{"compound": "the gas-phase ligand exchange Rh(acac)(cod) + SiH2I2 → Rh(cod)I + SiH2IOC(CH3)(CHC(CH3)(O))", "system": "acac: acetylacetonate, cod: 1,5-cyclooctadiene", "method": "transition-state theory with Eckart tunneling on PW6B95-D3(BJ)//ωB97X-D3(BJ)", "remark": "not checked against measurements", "log10(k∞/cm³ molecule⁻¹ s⁻¹) at 100 °C": -22.1, "log10(k∞/cm³ molecule⁻¹ s⁻¹) at 200 °C": -21.0, "log10(k∞/cm³ molecule⁻¹ s⁻¹) at 300 °C": -20.3, "log10(k∞/cm³ molecule⁻¹ s⁻¹) at 400 °C": -19.8}
{"compound": "isolated Co adatom on Cu(110) under 3% biaxial tensile strain", "method": "r2SCAN+rVV10", "remark": "the adatom is metastable, as it's lower once it enters or rearranges the surface", "nearest-neighbor Cu distance at the lowest-energy site [Å]": 2.31, "adsorption height at the most stable site, measured from the clean surface's topmost atom [Å]": 1.10, "QTAIM (Bader) charge at the minimum-energy site [e]": 0.15, "Hirshfeld spin moment (absolute value) of the adsorbed atom at its global-minimum adsorption site [μB]": 2.05}
{"compound": "2H-MoSe2 (P63/mmc) with Sb on 2.08% of the Se sites (6.7×10²⁰ cm⁻³)", "system": "bulk layered crystal, periodic array of neutral dopants, at the undoped r2SCAN+rVV10 lattice, no spin-orbit coupling", "method": "LAK on r2SCAN+rVV10 geometries", "remark": "the same calculation in HSE06 missed its lab check", "calculated change in Eg with doping (host-like valence edge to host-like conduction edge) [eV]": -0.056}
{"compound": "clean m-HfO2(001)", "system": "etch step *HfF2 + HF(g) → *HfF2-F + H (on 1 O), where F is shared with Hf (HF splitting its H-F bond; once the site has reacted with 2 HF), 1.06 nm² supercell", "method": "ωB97M-V//r2SCAN+rVV10", "remark": "not checked against measurements; a barrierless path may exist; a higher saddle may lie on the way; a lower path may exist; the saddle covers only a later part of the step; the saddle may be that of another motion; the surface is metastable, as it has a lower form", "activation energy Ea, referenced to the adsorbed state [eV]": 0.36, "transition state energy with respect to the separated reactants [eV]": -0.25}